Computed values

crystal & system & method & remark & stable charge with the Fermi level at the VBM of amorphous HfO2 [e] & stable charge with the Fermi level at the CBM of amorphous HfO2 [e] \\
\hline
O interstitial near the amorphous HfO₂/amorphous SiO₂ interface & on the amorphous HfO₂ side of interface 1 at 1.3 Å, 3 Hf neighbours in the +1 state and 1 Hf + 1 Si in the -2 state & HISS & one site in one model; shallow levels aren't counted; includes a wider rearrangement of the stack; the defect moves or rebonds away from this site; its depth differs with its charge & 1 & -2 \\